Task: estimate the EAM (force field) result for AlCuCo (Fmmm, No. 69) (remark: doubtful: it relaxed to a cell whose proportions differ from the given one's by over 8%).
Answer: volume 14 A^3/atom

Task: estimate the PET-OMat-S+D3(BJ) (machine-learned potential) result for CuLi3O3 (P42/mnm, No. 136).
Answer: volume 9 A^3/atom

Q: What does DFT (PBEsol) give for ZnRb3Cl5 (I4/mcm, No. 140)?
A: The volume is 30 A^3/atom.

Task: estimate the DFT (PBE) result for AlInO3 (R3, No. 146).
Answer: volume 11 A^3/atom

Q: What does DFT (PBEsol) give for CuNi2Co (P2/m, No. 10) ((010)-plane biaxial strain: -1.2%)?
A: The volume is 10 A^3/atom.

Q: What does DFT (PBEsol) give for zinc tin nitride (ZnSnN2) (P-6m2, No. 187)?
A: The volume is 13 A^3/atom.

Q: What does r2SCAN+rVV10 give for Pd3Li2TeO8 (R-3m, No. 166)?
A: The volume is 12 A^3/atom.

Q: What does PET-OMAD-S (machine-learned potential) give for AlIn7P3Sb5 (P3m1, No. 156) ((0001)-plane biaxial strain: +2.4%)?
A: The volume is 31 A^3/atom.